DFT results

Calculations on tetragonal InRh₅Y₄ in P4/mmm, no. 123 with DFT (r2SCAN) (remark: metallic, and in good metals electrons carry most of the heat) yield a K/G of 3.26, a compressional wave velocity of 4.54 km/s, a transverse wave speed c_T of 2.12 km/s, an average elastic wave velocity v_m of 2.38 km/s, a Θ_D of 265 K and a minimum lattice thermal conductivity of 0.68 W/(m·K).

Calculations on orthorhombic CPZr₃ in Cmcm, no. 63 with DFT (r2SCAN) (remark: metallic, and in good metals electrons carry most of the heat) yield a K/G of 1.58, a compressional wave velocity of 6.95 km/s, a transverse wave speed c_T of 4.07 km/s, an average elastic wave velocity v_m of 4.51 km/s, a Θ_D of 526 K and a minimum lattice thermal conductivity of 1.3 W/(m·K).

Calculations on trigonal AlBaF₆In in P3m1, no. 156 with DFT (r2SCAN) yield a K/G of 2.49, a compressional wave velocity of 3.86 km/s, a transverse wave speed c_T of 1.98 km/s, an average elastic wave velocity v_m of 2.21 km/s, a Θ_D of 270 K and a minimum lattice thermal conductivity of 0.73 W/(m·K).

Calculations on triclinic AgFeO₇V₂ in P-1, no. 2 with r2SCAN+U yield a K/G of 2.45, a compressional wave velocity of 5.59 km/s, a transverse wave speed c_T of 2.87 km/s, an average elastic wave velocity v_m of 3.22 km/s, a Θ_D of 409 K and a minimum lattice thermal conductivity of 1.1 W/(m·K).

With r2SCAN+rVV10, we obtain for monoclinic C₆H₈N₂O₂ in P2₁/c, no. 14 a K/G of 2.26, a compressional wave velocity of 4.13 km/s, a transverse wave speed c_T of 2.18 km/s, an average elastic wave velocity v_m of 2.43 km/s, a Θ_D of 358 K and a minimum lattice thermal conductivity of 1.2 W/(m·K).

With DFT (r2SCAN), we obtain for hexagonal La₅P₁₂Ru₁₉ in P-62m, no. 189 (remark: metallic, and in good metals electrons carry most of the heat) a K/G of 2.28, a compressional wave velocity of 6.06 km/s, a transverse wave speed c_T of 3.19 km/s, an average elastic wave velocity v_m of 3.57 km/s, a Θ_D of 426 K and a minimum lattice thermal conductivity of 1.1 W/(m·K).

With r2SCAN+rVV10, we obtain for trigonal Bi₂S₅Sn₂ in P-3m1, no. 164 a K/G of 1.71, a compressional wave velocity of 3.52 km/s, a transverse wave speed c_T of 2.02 km/s, an average elastic wave velocity v_m of 2.24 km/s, a Θ_D of 227 K and a minimum lattice thermal conductivity of 0.49 W/(m·K).

With DFT (r2SCAN), we obtain for LaCuSeS in P21/c a K/G of 1.96, a compressional wave velocity of 4.37 km/s, a transverse wave speed c_T of 2.41 km/s, an average elastic wave velocity v_m of 2.68 km/s, a Θ_D of 286 K and a minimum lattice thermal conductivity of 0.66 W/(m·K).

Calculations on hexagonal Co₂Ga₄Hf₃ in P-6, no. 174 with DFT (r2SCAN) (remark: metallic, and in good metals electrons carry most of the heat) yield a K/G of 1.93, a compressional wave velocity of 4.79 km/s, a transverse wave speed c_T of 2.65 km/s, an average elastic wave velocity v_m of 2.96 km/s, a Θ_D of 352 K and a minimum lattice thermal conductivity of 0.90 W/(m·K).

Calculations on Mn2SnO4 in Imma with r2SCAN+U yield a K/G of 2.75, a compressional wave velocity of 6.22 km/s, a transverse wave speed c_T of 3.08 km/s, an average elastic wave velocity v_m of 3.46 km/s, a Θ_D of 442 K and a minimum lattice thermal conductivity of 1.3 W/(m·K). Measurements on Mn2SnO4 (spinel, Fd-3m) find a longitudinal speed of sound of 5.99 km/s (polycrystal) and a transverse speed of sound of 3.1 km/s (polycrystal).

Calculations on LaBiSe3 in P21/m with r2SCAN+rVV10 yield a K/G of 2.41, a compressional wave velocity of 3.60 km/s, a transverse wave speed c_T of 1.86 km/s, an average elastic wave velocity v_m of 2.09 km/s, a Θ_D of 202 K and a minimum lattice thermal conductivity of 0.43 W/(m·K).

Calculations on RhCuGe in P4/nmm with DFT (r2SCAN) (remark: metallic, and in good metals electrons carry most of the heat) yield a K/G of 3.04, a compressional wave velocity of 5.22 km/s, a transverse wave speed c_T of 2.50 km/s, an average elastic wave velocity v_m of 2.81 km/s, a Θ_D of 352 K and a minimum lattice thermal conductivity of 1.0 W/(m·K).